DFT results

ScAl2B3N6 [Cm], O substituting for N (site 3 of 6), 16.7% O | DFT-PBEsol | length of lattice vector a 11.09 Å | b-axis lattice constant 2.804 Å | unit-cell parameter c 6.877 Å | average bond length at the dopant site (2 nearest neighbors) 1.622 Å | change in cell volume per atom 1.213 %
(1 0 1)-oriented tetragonal PdNiSn4 surface [No. 123], 14.6 Å film | DFT-HSE06 | electronic DOS in a window of about ±0.2 eV centered on the Fermi energy 0.350 states/eV per atom
tetragonal TaPd6Zn [No. 123] | AM05 | electronic DOS in a window of about ±0.4 eV centered on the Fermi energy 0.499 states/eV per atom
(1 0 0)-oriented orthorhombic NaAuO2 surface [No. 63], 7.2 Å film | DFT (LDA) (remark: doubtful: it includes the strain energy of another functional's geometry) | surface energy 0.36 J m⁻²